alpha-Al2O3 (R-3c), Cr on Al's site, charge 0, spin 3/2, about C3 symmetry, nucleus: Al with 6 O at 1.85 to 1.97 Å, 2.8 Å from the atom with the most spin, mean of 3 alike | r2SCAN on HSE06 geometries | e²qQ/h of ²⁷Al: 1.51 MHz | atomic spin population (Voronoi partitioning): 0.002 electrons